K2NiF4-type barium orthostannate by DFT-PBEsol -> conduction-band effective mass 0.38 mₑ
Os2SrO6 (P63/mcm) by DFT (r2SCAN) -> cell volume per atom 14.1 Å³ per atom
ordered Ba1.5Ca0.5Ag2SeTeF2 (I4mm), under biaxial strain of +1.6% in the (001) plane by SCAN+rVV10 -> computed band gap 1.44 eV
MnNi2 (P-3m1) by MACE-MPA-0 (machine-learned potential) (remark: not the ground state) -> softest optical mode frequency at q = 0 (negative if unstable) 90.82 1/cm
Au2SiSe3 (Cmc21) by DFT-PBEsol -> formation energy from the elements -0.14 eV atom⁻¹
CrRaS2 (P4/nmm), under biaxial strain of +1.5% in the (001) plane by DFT (LDA) -> E_strain 5.517 meV/atom, average in-plane normal stress (+ tensile, − compressive) 2.485 GPa
Al3NiRu2 (P4/mmm) by PBEsol+DMFT -> long-time d-shell moment in the paramagnet (maximum over sites) 0.089 Bohr magnetons, maximum instantaneous local moment of a d shell 1.370 Bohr magnetons, m*/m_band 1.165
Cu2AuGeTe4 (Ama2) by DFT (LDA) -> density of states within about 0.4 eV of the Fermi energy 0.427 states/eV per atom
Zr2Pr2O5S2 (I4/mmm), at 10 gigapascals by TASK -> maximum local spin moment 1.851 Bohr magnetons
SrBi2TiO6 (R3), at 12 GPa by SG4 -> computed band gap 2.75 eV
strontium molybdate(IV) (Imma), +0.75% [001] uniaxial strain by PBEsol+DMFT -> long-time d-shell moment in the paramagnet (maximum over sites) 0.453 Bohr magnetons, maximum instantaneous local moment of a d shell 1.754 Bohr magnetons, m*/m_band 1.476
D019 Co3W by DFT (LDA) (remark: doubtful: the smearing may have much effect on the result) -> maximum local spin moment 0.000 Bohr magnetons
InAl2Cu4BS8 (C2) by DFT (r2SCAN) -> a 7.422 Å, unit-cell edge length b 10.34 Å, unit cell dimension c 7.454 Å, crystallographic density D_x 4.008 g cm⁻³, mean NN distance 2.183 Å, β (conventional cell) 90.27 degrees
Al6N5As (R3) by rSCAN (remark: doubtful: it includes the strain energy of another functional's geometry) -> formation energy from the elements -1.23 eV atom⁻¹
Mg5S3Te2 (Immm) by PET-MAD-S 1.6 (machine-learned potential) -> formation energy from the elements -1.35 eV atom⁻¹
Mo6W (I4/mmm) by EAM (force field) -> compression modulus 276 GPa
V11Mn (Immm) by DFT-PBEsol -> density of states within about 0.4 eV of the Fermi energy 1.417 states/eV per atom, G_Hill 41.24 GPa, Young's modulus (Voigt–Reuss–Hill average) 116.0 GPa, polycrystalline Poisson's ratio ν (Hill average) 0.406, polycrystalline longitudinal sound velocity 6.232 km s⁻¹, v_t (polycrystal) 2.476 km s⁻¹
dihafnium sulfide (P63/mmc), -0.8% [1-100] uniaxial strain by DFT-PBEsol (remark: doubtful) -> density of states within about 0.2 eV of the Fermi energy 0.463 states/eV per atom
SnB2VO6 (R-3), -2.4% uniaxial strain along [0001] by OFR2 -> computed band gap 0.29 eV
AlCuPtRu (F-43m) by rVV10 -> average Fermi velocity 2.580 10⁵ m/s
AlCrF6 (Fm-3m) by r²SCAN+rVV10 -> maximum local spin moment 2.535 Bohr magnetons
Fe4Ga (I4/m) by DFT-PBEsol -> density of states within about 0.2 eV of the Fermi energy 0.808 states/eV per atom, spin polarization near the Fermi level -14.79 %, maximum local spin moment 2.201 Bohr magnetons
La5Cu4Al (P4/mmm) by DFT (LDA) (remark: doubtful: it includes the strain energy of another functional's geometry) -> formation energy from the elements -0.09 eV atom⁻¹
LiGe2P3 (Cc) by DFT (LDA) -> cell volume per atom 19.9 Å³ per atom